Calculated properties

NaSn2N3 in Cmc21 was studied in r2SCAN+rVV10, where its mass density equals 5.40 g/cm^3, its formation energy with respect to competing phases equals 31 meV atom⁻¹ and its E$_{coh}$ equals 3.84 eV atom⁻¹.
Within DFT-r2SCAN, rock-salt scandium monosulphide is found to have a mass density of 3.61 g/cm^3, a formation energy with respect to competing phases of 13 meV atom⁻¹ and a density of states at the Fermi level of 0.52 per eV per atom. In experiments on it, the density is 3.59 g/cm³ (pycnometry).
Tl$_3$BaInI$_6$ in I4mm, No. 107 was studied in DFT-r2SCAN, where its mass density equals 5.92 g/cm^3, its formation energy with respect to competing phases equals 33 meV atom⁻¹ and its E$_{coh}$ equals 2.70 eV atom⁻¹.
Within rev-vdW-DF2, Y$_2$MgGa$_2$ in P4/mbm, No. 127 is found to have a mass density of 4.91 g/cm^3, a formation energy with respect to competing phases of 11 meV atom⁻¹ and a density of states at the Fermi level of 0.65 per eV per atom.
Ca$_4$I$_3$Cl$_5$ in R3, No. 146 was studied in DFT-r2SCAN, where its mass density equals 3.27 g/cm^3, its formation energy with respect to competing phases equals 53 meV atom⁻¹ and its E$_{coh}$ equals 3.91 eV atom⁻¹.
galena (lead monosulfide) was studied in DFT-r2SCAN, where its mass density equals 7.45 g/cm^3, its formation energy with respect to competing phases equals -367 meV atom⁻¹ and its E$_{coh}$ equals 3.55 eV atom⁻¹. In the lab, it shows a density of 7.597 g/cm³ (galena, at STP) and a cohesive energy of 574.2 kJ/mol (standard enthalpy of atomisation at 298 K).
Within DFT-r2SCAN, MgCd(SCN)$_4$ in P2$_1$, No. 4 is found to have a mass density of 1.50 g/cm^3 and an E$_{coh}$ of 4.67 eV atom⁻¹.
Cs$_3$Mg$_2$F$_7$ in I4/mmm, No. 139 was studied in DFT-r2SCAN, where its mass density equals 4.77 g/cm^3, its formation energy with respect to competing phases equals 31 meV atom⁻¹ and its E$_{coh}$ equals 4.35 eV atom⁻¹.
Within r2SCAN+rVV10, K2Zn(SeO3)2 in R-3m is found to have a mass density of 4.12 g/cm^3, a formation energy with respect to competing phases of -24 meV atom⁻¹ and an E$_{coh}$ of 3.86 eV atom⁻¹.
RhPdPbSb in P3m1 was studied in DFT-PBEsol, where its mass density equals 11.13 g/cm^3 and its density of states at the Fermi level equals 0.47 per eV per atom.
BaIn$_2$Te$_4$ in I422, No. 97 was studied in DFT-r2SCAN, where its mass density equals 5.39 g/cm^3, its formation energy with respect to competing phases equals 14 meV atom⁻¹ and its E$_{coh}$ equals 3.24 eV atom⁻¹.
Nb$_5$B$_8$S$_2$ in P$\bar{3}$m1, No. 164 was studied in r2SCAN+rVV10, where its mass density equals 6.15 g/cm^3, its E$_{coh}$ equals 6.91 eV atom⁻¹ and its density of states at the Fermi level equals 0.22 per eV per atom.
LiHCl$_2$ in Pmn2$_1$, No. 31 was studied in DFT-r2SCAN, where its mass density equals 1.93 g/cm^3, its formation energy with respect to competing phases equals 16 meV atom⁻¹ and its E$_{coh}$ equals 2.94 eV atom⁻¹.
BaNi(O2)2 in Immm was studied in r2SCAN+U+rVV10, where its mass density equals 4.52 g/cm^3 and its formation energy with respect to competing phases equals 433 meV atom⁻¹.
Within DFT-r2SCAN, Na$_2$GeS$_3$ in Cmc2$_1$, No. 36 is found to have a mass density of 2.38 g/cm^3, a formation energy with respect to competing phases of 24 meV atom⁻¹ and an E$_{coh}$ of 3.46 eV atom⁻¹. Measurements on Na2GeS3 (monoclinic, P21/c) find a density of 2.6 g/cm³ (calculated from lattice parameters, X-ray).
Within DFT-r2SCAN, CaPt$_3$As in P4/nmm, No. 129 is found to have a mass density of 12.57 g/cm^3, a formation energy with respect to competing phases of 18 meV atom⁻¹, an E$_{coh}$ of 5.20 eV atom⁻¹ and a density of states at the Fermi level of 0.56 per eV per atom.
Within DFT-r2SCAN, WBeB in P$\bar{6}$m2, No. 187 is found to have a mass density of 12.21 g/cm^3, a formation energy with respect to competing phases of 57 meV atom⁻¹, an E$_{coh}$ of 6.27 eV atom⁻¹ and a density of states at the Fermi level of 0.25 per eV per atom.
Au3Cd in I4/mmm was studied in DFT-r2SCAN, where its mass density equals 16.20 g/cm^3, its formation energy with respect to competing phases equals -12 meV atom⁻¹, its E$_{coh}$ equals 2.97 eV atom⁻¹ and its density of states at the Fermi level equals 0.23 per eV per atom.
Within DFT-r2SCAN, LiHg$_3$S$_3$I in R3m, No. 160 is found to have a mass density of 6.36 g/cm^3, a formation energy with respect to competing phases of 55 meV atom⁻¹ and an E$_{coh}$ of 2.11 eV atom⁻¹.
LiPbSb in P4$_2$/mmc, No. 131 was studied in DFT-r2SCAN, where its mass density equals 7.22 g/cm^3, its E$_{coh}$ equals 2.59 eV atom⁻¹ and its density of states at the Fermi level equals 0.039 per eV per atom.
Within r2SCAN+rVV10, Ag$_2$InS$_2$I in Cmc2$_1$, No. 36 is found to have a mass density of 5.35 g/cm^3, a formation energy with respect to competing phases of 24 meV atom⁻¹ and an E$_{coh}$ of 3.20 eV atom⁻¹.
Within DFT-PBEsol, RbAlSi$_2$O$_6$ in C222$_1$, No. 20 is found to have a mass density of 2.82 g/cm^3.
NaPbF$_3$ in R3c, No. 161 was studied in DFT-r2SCAN, where its mass density equals 6.04 g/cm^3, its formation energy with respect to competing phases equals 19 meV atom⁻¹ and its E$_{coh}$ equals 4.00 eV atom⁻¹.
BaSrPt in Pnma, No. 62 was studied in DFT-r2SCAN, where its mass density equals 6.09 g/cm^3, its formation energy with respect to competing phases equals 29 meV atom⁻¹, its E$_{coh}$ equals 3.86 eV atom⁻¹ and its density of states at the Fermi level equals 0.29 per eV per atom.
Within r2SCAN+rVV10, Mg2ScTaO6 in R3 is found to have a mass density of 5.65 g/cm^3, a formation energy with respect to competing phases of 14 meV atom⁻¹ and an E$_{coh}$ of 6.65 eV atom⁻¹.
CaY2GeCl4 in P-3m1 was studied in DFT-r2SCAN, where its mass density equals 3.21 g/cm^3, its formation energy with respect to competing phases equals 8 meV atom⁻¹ and its E$_{coh}$ equals 4.65 eV atom⁻¹.
Within DFT-PBEsol, PaRuSn in Pnma, No. 62 is found to have a mass density of 12.06 g/cm^3 and a density of states at the Fermi level of 1.01 per eV per atom.
Within DFT-PBE, ReNi$_4$ in I4/m, No. 87 is found to have a mass density of 12.13 g/cm^3, a formation energy with respect to competing phases of -33 meV atom⁻¹, an E$_{coh}$ of 5.44 eV atom⁻¹ and a density of states at the Fermi level of 0.61 per eV per atom.
Within DFT-r2SCAN, Zr$_3$Ni$_3$Sb$_4$ in I$\bar{4}$3d, No. 220 (NM calculation) is found to have a mass density of 8.28 g/cm^3 and an E$_{coh}$ of 4.84 eV atom⁻¹.
CaTaN$_2$ in P6$_3$/mmc, No. 194 was studied in DFT-r2SCAN, where its mass density equals 8.62 g/cm^3, its formation energy with respect to competing phases equals 30 meV atom⁻¹ and its density of states at the Fermi level equals 0.30 per eV per atom.
Within r2SCAN+rVV10, ThZrI$_4$ in P2$_1$/m, No. 11 is found to have a mass density of 6.68 g/cm^3, a formation energy with respect to competing phases of 35 meV atom⁻¹ and an E$_{coh}$ of 4.16 eV atom⁻¹.
Within DFT-PBE, Sc$_2$RuIn in Fm$\bar{3}$m, No. 225 is found to have a mass density of 6.58 g/cm^3, a formation energy with respect to competing phases of 140 meV atom⁻¹, an E$_{coh}$ of 4.76 eV atom⁻¹ and a density of states at the Fermi level of 0.57 per eV per atom.